When tetragonal Co4AgCu3 in #139 is calculated with EAM (force field), the V/N is 12.3 Å3/atom.